B2GP-PLYP-D3(BJ)//ωB97X-D3(BJ) predicts that dissociative electron ionisation of an isolated RuH2(CO)3 molecule giving neutral RuH(CO)3, H⁺ and 2 outgoing electrons (remark: not checked against measurements) has a 0 K thermochemical limit for the reaction of 16.52 eV.
B2GP-PLYP-D3(BJ)//ωB97X-D3(BJ) predicts that the gas-phase dissociative ionization e⁻ + EtOH → CH2CH2OH⁺ (rearranged) + H + 2 e⁻ (parent molecule: ethanol) (remark: this method's mean absolute error is over its lab check's limit) has a 0 K thermochemical limit for the reaction of 10.60 eV.
r²SCAN-D4//ωB97X-D3(BJ) predicts that the gas-phase dissociative ionization e⁻ + GaH2(NHMe) → GaH2 + NHMe⁺ (rearranged) + 2 e⁻ (remark: not checked against measurements) has a 0 K thermochemical limit for the reaction of 9.67 eV.
ωB97M-V//ωB97X-D3(BJ) predicts that the gas-phase DI channel e⁻ + BHF → 2e⁻ + BH⁺ + F (remark: not checked against measurements) has a 0 K thermochemical limit for the reaction of 16.03 eV.
CCSD(T)//ωB97X-D3(BJ) predicts that the gas-phase ion-pair formation e⁻ + MgCl(SMe) → MgCl⁺ + SMe⁻ + e⁻ (remark: not checked against measurements) has a 0 K thermochemical limit for the reaction of 9.10 eV.
CCSD(T)//ωB97X-D3(BJ) gives the gas-phase ion-pair formation e⁻ + AlCpCl → AlCp⁺ + Cl⁻ + e⁻ (remark: not checked against measurements) a 0 K thermochemical limit for the reaction of 6.82 eV.
PBE0-D3(BJ)//ωB97X-D3(BJ) predicts that the dissociative attachment of a free electron to CoS2 (gas phase, products CoS⁻ and S) (remark: not checked against measurements; a ground state's spin is unsure) has a 0 K thermochemical limit for the reaction of 1.04 eV.
ωB97M-V//ωB97X-D3(BJ) predicts that the gas-phase dissociative electron attachment e⁻ + TeBr2 → TeBr + Br⁻ (remark: not checked against measurements) has a 0 K thermochemical limit for the reaction of -1.30 eV.